formula, space group, case, method, remark, result
ordered YZrSe1.5S1.5, #6, -, PBEsol, without LO-TO splitting, top zone-centre optical mode 328 1/cm
Br4 Cd2 I4 Pb1 Sn1, #2, -, HSE06, -, average electron effective mass 0.36 mₑ
Ag3 Mo4 O12, #204, -, r2SCAN, -, mean density of states in a window of roughly ±0.4 eV centred on EF 0.216 states/eV per atom
Zr3Mo13, Amm2, -, PET-MAD-S 1.6 (machine-learned potential), -, atomic volume 16.7 Å^3/atom
Ge4 Ni1 Ru1 Y2, #38, -, SevenNet-0 (machine-learned potential), without LO-TO splitting, top zone-centre optical mode 288 1/cm
TlNO2, P3121, -2.4% biaxial strain in the (0001) plane, RS-DDH, -, calculated bandgap energy 3.58 eV
Al1 As1 Ga1 N1, #25, -, PBEsol, -, atomic volume 16.0 Å^3/atom
Si1 Te2, #205, "uniaxial ε_[111] = +1.6%, ε⊥ = 0", HISS, -, mean density of states in a window of roughly ±0.4 eV centred on EF 0.451 states/eV per atom
Sn3SSe5, Cm, -, r²SCAN+rVV10, -, ΔHf -0.46 eV atom⁻¹
Ag1 Ba1 Lu1 S3, #63, under biaxial strain of -1% in the (001) plane, MACE-MPA-0+D3(BJ) (machine-learned potential), -, atomic volume 22.5 Å^3/atom
As2 Ba3 Bi1 Na3, #189, at 3 GPa, PBEsol, -, calculated bandgap energy 0.66 eV
Ag1 As4 Au1 Li2, #1, -, PBEsol, -, ΔHf -0.21 eV atom⁻¹
Cu1 Si1, #194, -, SevenNet-0 (machine-learned potential), -, atomic volume 17.1 Å^3/atom
Fe1 O4 P1, #88, at 6 GPa, HISS, -, magnetization M 0.83 Bohr magnetons per atom
ordered MgZn0.75Cd0.25LaIn, #215, -, r²SCAN+SOC, -, atomic volume 25.0 Å^3/atom
Al2 Ba1 O6 Zr1, #123, -, HSE06, -, calculated smallest direct gap 3.485 eV
Mo1 Te2, -, "freestanding sheet, +3.2% equibiaxial in-plane strain", r2SCAN, -, average nearest-neighbor distance 2.757 Å; height difference Δz between the highest and lowest atoms 4.023 Å; minimum first-shell coordination distance d_min of Te 2.706 Å; longest Te–X distance (X = first-shell neighbor) 2.893 Å
As1 B4 N1 P2, #25, -, GFN1-xTB (tight binding), -, Hill-averaged shear modulus GH 132.8 GPa; Hill-averaged Young's modulus 321.2 GPa; ν (Hill average) 0.209; calculated Vickers hardness (empirical relation) 20.06 GPa; longitudinal sound speed in the polycrystalline material 9.795 km/s; vt (polycrystal) 5.941 km/s
I1 Li4 N1, #129, -, LDA, doubtful: the gap is so narrow that the bands may be inverted, average electron effective mass 0.31 mₑ
double perovskite Ca3WO6, -, "uniaxial ε_[100] = +2.4%, ε⊥ = 0", HSE06, -, optical absorption threshold at 10 per micron 4.990 eV; reflectance at 589 nm 11.92 %; real part of the complex refractive index at 589 nm 2.055; optical extinction coefficient at a wavelength of 589 nm 0.000; real part of the complex refractive index at 193 nm 1.644; optical extinction coefficient at a wavelength of 193 nm 1.536
ordered W0.5Mo0.5, #35, under biaxial strain of +2% in the (001) plane, r2SCAN, -, atomic volume 16.2 Å^3/atom
As4 Sn3, #215, at 2 GPa, HSE06, -, calculated smallest direct gap 1.212 eV
V4AuAlC2, P-6m2, -, LDA (VWN), -, mean density of states in a window of roughly ±0.2 eV centred on EF 0.493 states/eV per atom
Ba3 Bi4 Cu2 Mg2, #164, under biaxial strain of +2% in the (0001) plane, HSE06, -, calculated smallest direct gap 0.449 eV